First-principles data

- CoNi2Pd (space group P4/mmm), (001) in-plane biaxial strain of -1%: GGA-PBEsol orbital magnetic moment of the most magnetic element 0.078 μ_B, strain energy 1.780 meV atom⁻¹, mean biaxial stress (tension positive) -2.561 GPa
- MnS2 (space group P-3m1), (0001) in-plane biaxial strain of +3.6%: LDA orbital magnetic moment of the most magnetic element 0.005 μ_B, strain energy 13.89 meV atom⁻¹, mean biaxial stress (tension positive) 4.513 GPa
- RhCo2Ni (space group Pmm2): LDA orbital magnetic moment of the most magnetic element 0.076 μ_B
- Hf5Mn4Cu (space group P4/mmm): r²SCAN (remark: doubtful) orbital magnetic moment of the most magnetic element -0.067 μ_B
- Mn3Ge (space group Pm-3m): GGA-PBEsol orbital magnetic moment of the most magnetic element 0.013 μ_B
- Mn3Si (space group Fm-3m), +1% (001) biaxial strain, out-of-plane dimension fixed: GGA-PBEsol (remark: doubtful) orbital magnetic moment of the most magnetic element 0.012 μ_B, strain energy 2.867 meV atom⁻¹, mean biaxial stress (tension positive) 4.702 GPa
- CoCu2 (space group P-3m1): LDA orbital magnetic moment of the most magnetic element 0.074 μ_B
- NbMnRuGa (space group F-43m): LDA orbital magnetic moment of the most magnetic element 0.036 μ_B